We ran r2SCAN+SOC on a tetragonal GaSrBa2(110) slab (P4/mmm, No. 123) (14.5 Å film) and found that its work function Φ is 2.54 eV.

We ran r²SCAN on an orthorhombic Sn3ScMg2(100) slab (Cmmm, No. 65) (9.0 Å film) and found that its work function Φ is 3.88 eV.

When a 2D sheet of monoclinic TaZr4S10 (C2/m, No. 12) (2 layers) is calculated with r²SCAN, the work function Φ is 5.38 eV.

We ran rev-vdW-DF2 on an orthorhombic PtTiGe2(010) slab (Pmc2_1, No. 26) (19.3 Å film) and found that its work function Φ is 5.03 eV.

When a tetragonal Cu2Nb(110) slab (I4/mmm, No. 139) (9.6 Å film) is calculated with HSE12s, the work function Φ is 4.03 eV.

When a tetragonal ordered Ba2As0.5P0.5(101) slab (P4/mmm, No. 123) (13.2 Å film) is calculated with r2SCAN+D3(BJ), the work function Φ is 2.08 eV.

When a tetragonal YMg5Ba4(110) slab (P4/mmm, No. 123) (8.7 Å film) is calculated with optB88-vdW, the work function Φ is 1.47 eV.

We ran HSE06 on a tetragonal Sn3Sb2As(110) slab (I4/mmm, No. 139) (12.0 Å film) (remark: doubtful) and found that its work function Φ is 4.63 eV.

We ran r²SCAN on the (110) surface of TiPt2Cu (P4/mmm) (6.8 Å film) and found that its work function Φ is 4.86 eV.

We ran r²SCAN on a (101)-oriented film of AlTa2 (about 10 Å thick) and found that its work function Φ is 4.19 eV.

We ran GAM on a tetragonal PdPtCo2(100) slab (P4/nmm, No. 129) (6.6 Å film) and found that its work function Φ is 4.56 eV.

We ran PBEsol on a hexagonal ordered Sc2Ga0.5Al0.5N(11-20) slab (P-6m2, No. 187) (6.4 Å film) and found that its work function Φ is 2.93 eV.

We ran r²SCAN on a rhombohedral Co6Ru(10-11) slab (R-3, No. 148) (4.1 Å film) and found that its work function Φ is 4.31 eV.

We ran r²SCAN on a monoclinic Ir2O2F3(001) slab (C2/c, No. 15) (8.1 Å film) and found that its work function Φ is 5.97 eV.

When a (11-20)-oriented film of ordered YAs0.5Sb0.5 (about 8 Å thick (on the ordered crystal's own axes), with La for the outermost Y) is calculated with PBEsol (remark: doubtful), the work function Φ is 3.06 eV.

When a tetragonal SnTaTi2(110) slab (P4/mmm, No. 123) (7.2 Å film) is calculated with r²SCAN, the work function Φ is 4.49 eV.